Calculated properties

Within r²SCAN, Hf on Al's site next to N on O's site in alpha-Al2O3 (R-3c) (charge 0) (remark: such values missed their lab check, which had only other elements) is found to have a ΔEB(Al 2p) relative to the perfect crystal (initial state, mean of 2 atoms 2.2 Å from the defect centre) of -0.31 eV and an initial-state ΔBE(Al 2p) vs. defect-free crystal (single atom at r = 2.6 Å from defect center) of -0.48 eV.
O replacing N complexed with Ca replacing Al in wurtzite aluminum nitride (P63mc) (defect charge of 0) was studied in r²SCAN (remark: such values missed their lab check, which had only other elements), where its ΔEB(Al 2p) relative to the perfect crystal (initial state, mean of 2 atoms 2.3 Å from the defect centre) equals 0.57 eV, its initial-state ΔBE(Al 2p) vs. defect-free crystal (single atom at r = 2.4 Å from defect center) equals 0.58 eV, its initial-state ΔBE(Al 2p) vs. defect-free crystal (single atom at r = 3.3 Å from defect center) equals -0.18 eV and its initial-state ΔBE(Al 2p) vs. defect-free crystal (single atom at r = 4.2 Å from defect center) equals -0.32 eV.
An oxygen divacancy in rhombohedral lanthanum aluminate (R-3c) (defect charge of +2) was studied in r²SCAN (remark: such values missed their lab check, which had only other elements), where its initial-state ΔBE(Al 2p) vs. defect-free crystal (single atom at r = 1.4 Å from defect center) equals 0.03 eV, its initial-state ΔBE(La 3d) vs. defect-free crystal (single atom at r = 2.3 Å from defect center) equals 0.07 eV, its initial-state ΔBE(Al 2p) vs. defect-free crystal (single atom at r = 3.0 Å from defect center) equals 0.30 eV, its initial-state ΔBE(Al 2p) vs. defect-free crystal (single atom at r = 3.2 Å from defect center) equals 0.30 eV and its initial-state ΔBE(La 3d) vs. defect-free crystal (single atom at r = 3.5 Å from defect center) equals 0.29 eV.
An arsenic–aluminum divacancy in cubic aluminum arsenide (defect charge of 0) was studied in r²SCAN (remark: such values missed their lab check, which had only other elements; one k-point can split like atoms by about 0.3 eV), where its ΔEB(Al 2p) relative to the perfect crystal (initial state, mean of 3 atoms 3.6 Å from the defect centre) equals 0.75 eV, its ΔEB(Al 2p) relative to the perfect crystal (initial state, mean of 4 atoms 4.1 Å from the defect centre) equals -0.29 eV, its ΔEB(Al 2p) relative to the perfect crystal (initial state, mean of 2 atoms 4.2 Å from the defect centre) equals -0.29 eV and its ΔEB(Al 2p) relative to the perfect crystal (initial state, mean of 3 atoms 4.9 Å from the defect centre) equals -0.39 eV.